First-principles data

Formula; Space group; Case; Theory; Result
monoclinic RbBe2F5 (rubidium beryllium fluoride); C2; [001], [010] shear strain component = +4.5%; HISS; "calculated direct band gap 10.51 eV; strain energy 1.039 meV per atom; shearing stress (τ) 0.517 GPa"
trigonal HfPd2P2 (hafnium palladium phosphide); P-3m1; -; HISS; density of states within about 0.2 eV of the Fermi energy 0.514 states/eV per atom